When a film of orthorhombic Ca3GeO(121) on tetragonal AlGaAs2(100) [zincblende (110)] is calculated with r2SCAN+rVV10, the work of separation is 1.15 J/m², the shortest distance across is 2.51 Å and the interface dipole is -1.86 eV.
We ran HSE06 + SOC on the ZnxCd1−xS (x = 0.1875)/Ge interface (substrate: Ge(110)) and found that its hole barrier from the first layer into the second is -1.893 eV, its computed first layer's gap is 2.228 eV and its computed second layer's gap is 0.716 eV.